Calculated properties

1. one HF molecule on free-standing monolayer h-BN with a four-atom hole (one N and its three neighbours) whose 6 rim atoms each carry one H: rev-vdW-DF2 on r2SCAN+rVV10 geometries (remark: r2SCAN+rVV10 missed its lab check on the few such cases measured; partly strain, at r2SCAN+rVV10's lattice constant) ΔETS for permeation (vs. free gas) 0.127 eV, activation barrier Ea for the physisorbed species to penetrate the sheet 0.48 eV
2. one N2 molecule on free-standing pristine graphene: rev-vdW-DF2 on r2SCAN+rVV10 geometries (remark: r2SCAN+rVV10 missed its lab check on the few such cases measured; bonds of the sheet break open; one such state, which may not be the lowest) E(chemisorbed) − E(free gas) 6.17 eV
3. one He guest atom on free-standing monolayer 1H-MoSe2 in which one Se of the top face is swapped for O: rev-vdW-DF2 on r2SCAN+rVV10 geometries (remark: r2SCAN+rVV10 missed its lab check on the few such cases measured; partly strain, at r2SCAN+rVV10's lattice constant) ΔETS for permeation (vs. free gas) 4.75 eV, barrier to pass through the sheet from the upper-side physisorption well 4.79 eV
4. one N2 molecule on a suspended 1H-MoS2 monolayer with a MoS₆ vacancy (one Mo plus its six S neighbours): rev-vdW-DF2 on r2SCAN+rVV10 geometries (remark: r2SCAN+rVV10 missed its lab check on the few such cases measured; the empty opening is metastable; the gas bonds to the opening on its way, and may stay there; the molecule can also react with the sheet; partly strain, at r2SCAN+rVV10's lattice constant) ΔETS for permeation (vs. free gas) 0.050 eV, activation barrier Ea for the physisorbed species to penetrate the sheet 0.172 eV
5. one He guest atom on free-standing monolayer 1H-MoS2 in which one S of the top face is swapped for O: RPBE-D3(0) on r2SCAN+rVV10 geometries (remark: r2SCAN+rVV10 missed its lab check on the few such cases measured; partly strain, at r2SCAN+rVV10's lattice constant) ΔETS for permeation (vs. free gas) 5.68 eV, barrier to pass through the sheet from the upper-side physisorption well 5.71 eV